First-principles data

compound  symmetry  functional  excess of the least direct gap over the band gap by DD-r2SCANH [eV]
MgGa2Ge2O8  P-3  DD-r²SCANH with spin-orbit coupling  0.17